Calculated properties

With RPBE, we obtain for a single Co adatom on two layers of pseudomorphic Cu on Ir(111) (remark: the same calculation in r2SCAN+rVV10 missed its lab check on metal adatoms; the added element's arrangement is assumed) an Eb of the adatom relative to the free atom (negative = bound) of -2.398 eV.
With PBEsol, we obtain for an isolated Ag adatom on Ag(111) biaxially stretched by 1.5% (remark: the same calculation in r2SCAN+rVV10 missed its lab check on metal adatoms) an Eb of the adatom relative to the free atom (negative = bound) of -2.326 eV.
Calculations on a single Al adatom on Co(0001) under 1.5% of biaxial tension with r2SCAN+rVV10 (remark: this method missed its lab check on metal adatoms) yield an Eb of the adatom relative to the free atom (negative = bound) of -3.924 eV.
With r2SCAN+rVV10, we obtain for a single Zn atom adsorbed on W(100) (remark: this method missed its lab check on metal adatoms; the program warned about an electronic state; the slab's magnetism may be an artefact) an Eb of the adatom relative to the free atom (negative = bound) of -2.544 eV.
With PBEsol, we obtain for a lone Ga adatom on an octahedrally coordinated (1T) PtS2 monolayer (remark: the same calculation in r2SCAN+rVV10 missed its lab check on metal adatoms) an Eb of the adatom relative to the free atom (negative = bound) of -2.031 eV.
With r2SCAN+rVV10, we obtain for a single Rh adatom on monolayer 1T-PtSe2 (remark: this method missed its lab check on metal adatoms) an Eb of the adatom relative to the free atom (negative = bound) of -3.007 eV.
Calculations on a single B atom adsorbed on Pt(100) with PBEsol (remark: not checked against measurements) yield an Eb of the adatom relative to the free atom (negative = bound) of -8.529 eV.
Calculations on one adsorbed V atom on the bare (10-10) surface of GaN with HSE06+D3(BJ)//r2SCAN+rVV10 (remark: the same calculation in r2SCAN+rVV10 missed its lab check on metal adatoms; the adatom is metastable, as it's lower once it enters or rearranges the surface; functionals disagree on its spin) yield an Eb of the adatom relative to the free atom (negative = bound) of -3.233 eV.
Calculations on an isolated C adatom on V(110) with PBEsol (remark: not checked against measurements) yield an Eb of the adatom relative to the free atom (negative = bound) of -9.190 eV.
With r2SCAN+rVV10, we obtain for a single Cu adatom on Al(111) with 0.25 ML Ir substituted into the top layer (remark: this method missed its lab check on metal adatoms; a lower site may have been missed; the adatom is metastable, as it's lower once it enters or rearranges the surface; the adatom is partly embedded, or the surface buckles under it; probably depends on the cell's size; the added element's arrangement is assumed) an Eb of the adatom relative to the free atom (negative = bound) of -4.526 eV.
Calculations on one Ni adatom on adsorbate-free anatase TiO2(101) with rev-vdW-DF2 (remark: the same calculation in r2SCAN+rVV10 missed its lab check on metal adatoms; the adatom is metastable, as it's lower once it enters or rearranges the surface; it lies within the top layers, so is no ordinary adatom; the program warned about an electronic state) yield an Eb of the adatom relative to the free atom (negative = bound) of -3.032 eV.
With r2SCAN+rVV10, we obtain for a single Co adatom on Cu(100) with 0.25 ML Au substituted into the top layer (remark: this method missed its lab check on metal adatoms; the added element's arrangement is assumed) an Eb of the adatom relative to the free atom (negative = bound) of -3.318 eV.
Calculations on a lone Ag adatom on an octahedrally coordinated (1T) HfS2 monolayer with r2SCAN+rVV10 (remark: this method missed its lab check on metal adatoms; may depend on the cell and k-mesh) yield an Eb of the adatom relative to the free atom (negative = bound) of -1.482 eV.
Calculations on a single Hf adatom on θ-TaN(0001) carrying a complete NH layer on the next N sites with RPBE (remark: the same calculation in r2SCAN+rVV10 missed its lab check on metal adatoms; it has partly or wholly broken a bond of the surface; an idealized termination) yield an Eb of the adatom relative to the free atom (negative = bound) of -7.029 eV.
Calculations on a single Fe atom adsorbed on Mg(0001) with RPBE (remark: the same calculation in r2SCAN+rVV10 missed its lab check on metal adatoms) yield an Eb of the adatom relative to the free atom (negative = bound) of -1.872 eV.
Calculations on a single Cr atom adsorbed on Ru(0001) with PBEsol (remark: the same calculation in r2SCAN+rVV10 missed its lab check on metal adatoms; functionals disagree on its spin) yield an Eb of the adatom relative to the free atom (negative = bound) of -3.794 eV.